{"formula": "GaEt3 adsorbed on a free monolayer of h-BN", "case": "coverage 0.74 per nm², intact", "xc": "r2SCAN+rVV10", "shortest nonbonded distance from adsorbate Ga to surface N [Å]": 3.21}
{"formula": "In-Ga-O in the amorphous phase (In:Ga at. ratio 1:1)", "case": "Ga atom (bonded to 4 O; 3.34 Å from the defect) at interstitial H (charge -1; as a hydroxyl; nearest metals In at 2.7 Å, In at 2.7 Å, Ga at 2.9 Å, In at 3.0 Å and In at 3.0 Å)", "xc": "LAK on r2SCAN geometries", "remark": "such values missed their lab check; a learned potential made the glass; metals trap two of the electrons, and in HSE06 such forms are almost never as stable as charge +1", "quadrupole coupling C_Q of ⁷¹Ga [MHz]": -16.4}
{"formula": "bixbyite In2O3", "case": "nickel atom occupying an indium lattice site, charge 0, spin 1/2, on the In site with 6 O at a mean 2.18 Å, about Ci symmetry, nucleus: O with 3 In at 2.11 to 2.17 Å and 1 Ni at 2.18 Å, 2.18 Å from the atom with the most spin, mean of 2 alike", "xc": "PBEsol on HSE06 geometries", "isotropic ¹⁷O hyperfine coupling a [MHz]": -55.5, "axial ¹⁷O hyperfine coupling b (A∥ = a + 2b) [MHz]": -15.5, "quadrupole coupling eQVzz/h of ¹⁷O [MHz]": 1.43, "net spin on the atom (in its Voronoi cell) [electrons]": 0.102}
{"formula": "monoclinic HfO2", "case": "oxygen-silicon pair (O_i–Si_Hf), charge +1, spin 1/2, about C1 symmetry, nucleus: Hf with 8 O at 2.03 to 2.68 Å, 2.68 Å from the atom with the most spin", "xc": "hybrid DFT (HSE06)", "net spin on the atom (in its Voronoi cell) [electrons]": -0.004, "net d spin on the atom (in its PAW sphere) [electrons]": -0.004}
{"formula": "clean TiN(100) surface", "case": "reaction [C4H10O3P]* + Mo(PhEt)2 → [C4H10O3P]Mo(PhEt)* + PhEt (Mo(PhEt)2 = bis(ethylbenzene)molybdenum) at a full inhibitor layer of butylphosphonic acid (bound by BuPO3H2 → PC4H10O3* + ½ H2; 5.6 per nm²), 1.78 nm² cell", "xc": "r2SCAN+rVV10", "remark": "not checked against measurements; from a constrained structure, not a true saddle", "transition-state energy (relative to the separated reactants) [eV]": 8.14, "activation barrier (from the adsorbed state) [eV]": 8.65}
{"formula": "In-Ga-O in the amorphous phase (In:Ga at. ratio 1:2)", "case": "Ga atom (neighbours O at 1.78, 1.84 and 1.85 Å; nearest metal In at 2.88 Å; 4.68 Å from the defect) with the most spin in its sphere at an O vacancy holding one H (charge 0; as H on metal; the missing O was bonded to 1 In and 2 Ga; nearest metals Ga at 1.6 Å, Ga at 1.7 Å, In at 2.9 Å, Ga at 3.1 Å and Ga at 3.2 Å)", "xc": "LAK on r2SCAN geometries", "remark": "not checked against measurements; a learned potential made the glass; the isotropic part lacks core polarization; this form is never the stable one in HSE06", "isotropic ⁶⁹Ga hyperfine coupling [MHz]": 1634, "principal ⁶⁹Ga hyperfine value (smallest in size) [MHz]": 1551, "principal ⁶⁹Ga hyperfine value (middle in size) [MHz]": 1552, "principal ⁶⁹Ga hyperfine value (largest in size) [MHz]": 1800}
{"formula": "amorphous InGaZnO_x (In/Ga/Zn molar ratio 5/1/6)", "case": "O atom (bonded to 3 In and 1 Zn; 3.38 Å from the defect) at an O vacancy holding two H (charge +2; as one H on metal and a hydroxyl; the missing O was bonded to 1 In and 3 Zn; nearest metals Zn at 1.8 Å, In at 2.0 Å, Zn at 2.4 Å, Zn at 2.4 Å and In at 3.6 Å)", "xc": "HSE06 on r2SCAN geometries", "remark": "such values missed their lab check; a learned potential made the glass; includes a lasting rearrangement of the glass", "quadrupole coupling C_Q of ¹⁷O [MHz]": 2.61}
{"formula": "AgCdSb", "sg": "F-43m", "case": "r2SCAN structure", "xc": "hybrid DFT (HSE06)", "remark": "without dispersion, so weakly bound layers or chains may lie too far apart", "ballistic conductance per area (across the (001) plane) [×10¹⁵ S/m²]": 0.378, "ballistic conductance per area (across the (110) plane) [×10¹⁵ S/m²]": 0.388, "ballistic conductance per area (across the (111) plane) [×10¹⁵ S/m²]": 0.399}
{"formula": "perovskite BaTiO3", "case": "(110) film at 0% biaxial strain, space group R3m", "xc": "DFT-PBEsol", "remark": "not checked against measurements", "lowest zone-center optical phonon (20-atom cell, no LO-TO splitting) [cm-1]": 100, "highest zone-center optical phonon (20-atom cell, no LO-TO splitting) [cm-1]": 767}
{"formula": "decomposition of adsorbed CH3CH to adsorbed CH3 and adsorbed CH on the W(110) surface", "xc": "harmonic transition-state theory on r2SCAN+rVV10//rev-vdW-DF2", "remark": "the same calculation in rev-vdW-DF2 missed its lab check on barriers", "log10 of the forward rate constant in s⁻¹ (200 °C)": 4.0, "log10 of the forward rate constant in s⁻¹ (300 °C)": 5.7, "log10 of the forward rate constant in s⁻¹ (400 °C)": 6.9, "log10 of the backward rate constant in s⁻¹ (300 °C, per site at unit coverages)": -6.0}
{"formula": "H–Ni pair (neutral atoms, isolated)", "case": "lowest electronic state found, relative to the separate atoms", "xc": "scalar-relativistic Hartree-Fock", "remark": "not checked against measurements", "interaction energy (0.05 Å apart) [eV]": 5574.2, "interaction energy (0.07 Å apart) [eV]": 3517.7, "interaction energy (0.1 Å apart) [eV]": 2076.8, "interaction energy (0.125 Å apart) [eV]": 1462.1, "interaction energy (0.15 Å apart) [eV]": 1080.3, "interaction energy (0.2 Å apart) [eV]": 638.4}
{"formula": "HfCl4 on a hydroxylated hexagonal La2O3(0001) slab with 10.0 surface OH per nm²", "case": "coverage 0.83 per nm², intact", "xc": "r2SCAN+rVV10", "remark": "one of several forms of this termination; the surface is metastable, as it has a lower form; a bond of the surface opens", "shortest bond from adsorbate Cl to surface La [Å]": 3.13, "shortest bond from adsorbate Hf to surface O [Å]": 1.97, "shortest hydrogen bond (O-H···Cl, from the surface's H to the acceptor) [Å]": 2.18, "largest change in Hf-Cl bond length on adsorption [Å]": 0.263}
{"formula": "gaseous MgMeCl", "case": "name: chloro(methyl)magnesium", "xc": "ωB97X-D3(BJ)", "zero-point energy [eV]": 0.980, "lowest harmonic wavenumber [cm-1]": 109, "highest harmonic wavenumber [cm-1]": 3126}
{"formula": "[Fe(OH)4]²⁻ dissolved in water", "case": "tetrahedral, quintet", "xc": "B3LYP-D4/C-PCM with no outer waters", "O-H bond length of the most positive H [Å]": 0.967, "zero-point energy [kJ/mol]": 120.0, "harmonic wavenumber of the symmetric stretch of the bonds to Fe [cm-1]": 421, "coordination number of Fe": 4}
{"formula": "formation of NH⁻ and neutral NH by electron attachment to gas-phase N2H2", "case": "parent molecule: diazene", "xc": "r2SCAN-D4//ωB97X-D3(BJ)", "remark": "not checked against measurements", "thermochemical threshold energy at 0 K [eV]": 4.61}
{"formula": "bare (111) face of copper", "case": "reaction [C2H3O2]* + HfCp2Cl2 → Cl* + [C2H3O2]Hf(C5H5)2Cl* (HfCp2Cl2 = dichlorobis(cyclopentadienyl)hafnium) at a full inhibitor layer of acetic acid (bound by AcOH → C2H3O2* + ½ H2; 6.7 per nm²), less one molecule per cell,, 1.48 nm² cell, gas at 10 Pa", "xc": "transition-state theory on rev-vdW-DF2//r2SCAN+rVV10", "remark": "not checked against measurements; with estimated vibrations", "log10 of the net rate per site in s⁻¹, ignoring competing reactions (150 °C)": -10.7, "log10 of the net rate per site in s⁻¹, ignoring competing reactions (250 °C)": -8.9, "log10 of the net rate per site in s⁻¹, ignoring competing reactions (350 °C)": -7.7}